Calculated properties

Compound, Symmetry, Theory, Result
La3HfN2, I4/mmm, DFT (r2SCAN), density of states within about 0.2 eV of the Fermi energy 0.866 states/eV per atom
gadolinium disulfide (GdS2), P2_1/c, PET-OMat-S (machine-learned potential), enthalpy of formation -1.7 eV atom⁻¹